Calculated properties

NbN (No. 187), point defect Co_Nb, chemical-potential range limited by precipitation of the pure elements or by vacancies forming spontaneously, without other compounds as competing phases by PBEsol on r²SCAN geometries (remark: not checked against measurements) → dissolution energy of Co from bulk Co (Nb-rich) 3.52 eV, dissolution energy of Co from bulk Co (N-rich) 0.86 eV